Computed values

Q: What does LAK give for a two-dimensional (2D) nanosheet of MoS2 (parallel bilayer, S-on-S stacking)?
A: The ionization potential is 5.91 eV.

Q: What does LDA give for a sheet of WSSe (two layers, parallel, S over a hollow) (remark: doubtful)?
A: The ionization potential is 4.54 eV.

Task: estimate the PW91 result for a two-dimensional (2D) nanosheet of SeTeW (remark: doubtful).
Answer: ionization potential 5.23 eV

Task: estimate the LDA result for a two-dimensional (2D) nanosheet of MoSSe (180°-twisted bilayer with S in the hollow position) (remark: doubtful).
Answer: ionization potential 4.78 eV

Task: estimate the GGA-PBE result for a two-dimensional (2D) nanosheet of MoSe2.
Answer: ionization potential 5.33 eV

Task: estimate the PBE+D3(BJ) result for a two-dimensional (2D) nanosheet of Al2SSe (double layer, interlayer rotation 180°, Se at the S top site) (remark: doubtful).
Answer: ionization potential 5.95 eV

Task: estimate the r2SCAN+D3(BJ) result for a sheet of InTe (two layers, parallel, Te over a hollow).
Answer: ionization potential 5.26 eV

Task: estimate the revPBE result for a two-dimensional (2D) nanosheet of InS (180°-twisted bilayer with S in the hollow position).
Answer: ionization potential 6.00 eV

Task: estimate the PBE+D3(BJ) result for a two-dimensional (2D) nanosheet of CdCl2.
Answer: ionization potential 7.98 eV

Q: What does r2SCAN+rVV10 give for a two-dimensional (2D) nanosheet of MoTe2 (parallel bilayer, Te-on-Te stacking)?
A: The ionization potential is 5.02 eV.

Q: What does GGA-PBE give for a sheet of PtS2 (two layers, turned 180°, S over S)?
A: The ionization potential is 6.04 eV.

Task: estimate the PBE+D3(BJ) result for a sheet of MoSeTe (remark: doubtful).
Answer: ionization potential 4.74 eV

Q: What does HSE give for a two-dimensional (2D) nanosheet of ClCrP (180°-twisted bilayer, P-on-P stacking) (remark: doubtful)?
A: The ionization potential is 6.98 eV.

Task: estimate the r2SCAN+rVV10 result for a two-dimensional (2D) nanosheet of BiSbSe3 (bilayer, parallel stacking, Se over Sb) (remark: doubtful).
Answer: ionization potential 5.51 eV

Q: What does PBE+D3(BJ) give for a two-dimensional (2D) nanosheet of S2W?
A: The ionization potential is 5.69 eV.

Task: estimate the GGA-PBE result for a sheet of PtSe2 (two layers, parallel, Se over Pt).
Answer: ionization potential 5.05 eV

Task: estimate the PBE+D3(BJ) result for a two-dimensional (2D) nanosheet of GaSe (180°-twisted bilayer with Se in the hollow position).
Answer: ionization potential 5.43 eV

Task: estimate the rev-vdW-DF2 result for a sheet of GeC (two layers, turned 180°, C over Ge).
Answer: ionization potential 5.08 eV

Q: What does PBE+D3(BJ) give for a two-dimensional (2D) nanosheet of BiSbSeTe2 (180°-twisted bilayer, Te-on-Te stacking) (remark: doubtful)?
A: The ionization potential is 4.91 eV.

Task: estimate the r²SCAN result for a two-dimensional (2D) nanosheet of GeSb2Te4 (bilayer, 180° twist, Te above subsurface Te) (remark: doubtful).
Answer: ionization potential 4.16 eV

Task: estimate the r2SCAN+D3(BJ) result for a two-dimensional (2D) nanosheet of S2Sn.
Answer: ionization potential 7.09 eV

Task: estimate the PBE+D3 result for a two-dimensional (2D) nanosheet of Br2Cd (180°-twisted bilayer, Br-on-Br stacking).
Answer: ionization potential 7.17 eV

Q: What does LDA give for a two-dimensional (2D) nanosheet of GaInSSe (double layer, interlayer rotation 180°, S at the Ga top site) (remark: doubtful)?
A: The ionization potential is 5.52 eV.

Q: What does r2SCAN+D4 give for a sheet of MgCl2 (two layers, parallel, Cl over Mg)?
A: The ionization potential is 8.59 eV.

Task: estimate the PBE0@PBE result for a two-dimensional (2D) nanosheet of HfSe2 (parallel bilayer, Se-on-Se stacking).
Answer: ionization potential 6.27 eV

Q: What does rSCAN give for a two-dimensional (2D) nanosheet of Bi2SeTe2?
A: The ionization potential is 5.62 eV.

Task: estimate the PBE+D3(BJ) result for a two-dimensional (2D) nanosheet of BiSbTe3 (bilayer, 180° twist, Te above subsurface Te) (remark: doubtful).
Answer: ionization potential 4.73 eV

Task: estimate the PBE+D3(BJ) result for a two-dimensional (2D) nanosheet of PtSeTe (double layer, interlayer rotation 180°, Te at the Se top site) (remark: doubtful).
Answer: ionization potential 5.48 eV

Task: estimate the rVV10 result for a two-dimensional (2D) nanosheet of Sb2SnTe4 (bilayer, parallel stacking, Te over Sb).
Answer: ionization potential 4.92 eV

Task: estimate the vdW-DF2 result for a two-dimensional (2D) nanosheet of Br2Co (parallel bilayer, Br-on-Br stacking).
Answer: ionization potential 6.36 eV

Q: What does PBE+D3 give for a sheet of BeSiCS (two layers, parallel, S over Be) (remark: doubtful)?
A: The ionization potential is 4.89 eV.

Task: estimate the PBE+D3(BJ) result for a two-dimensional (2D) nanosheet of GaInS2 (bilayer, parallel stacking, S over Ga) (remark: doubtful).
Answer: ionization potential 5.69 eV